{"compound": "monoclinic Fe2CrO5", "space_group": "C2/c, No. 15", "system": "V(O)[0] (next to 1 Cr and 3 Fe), 48 atoms per supercell", "method": "r2SCAN meta-GGA", "density of states N(E) averaged over approximately E_F ± 0.4 eV [states/eV per atom]": 0.382, "spin polarization near the Fermi level [%]": 2.84, "total magnetic moment per cell [μB]": 0.828, "max. atomic spin moment m_s [μB]": 3.490}
{"compound": "Ge9Si7", "space_group": "R3m", "system": "Al substituting for Ge (site 6 of 9), 1 in 27", "method": "HSE06 hybrid DFT", "calculated gap between the highest occupied and lowest unoccupied levels [eV]": 0.000}
{"compound": "tetragonal Ti3Fe2Al", "space_group": "P4/mmm, No. 123", "system": "(101) slab, 8.3-Å-thick slab", "method": "MS0", "vacuum work function [eV]": 3.67}
{"compound": "IrAs3", "space_group": "Im-3", "system": "Os substituting for Ir, 1 in 8", "method": "r²SCAN+rVV10", "calculated maximum gap around the Fermi energy [eV]": 0.365, "calculated gap between the highest occupied and lowest unoccupied levels [eV]": 0.000}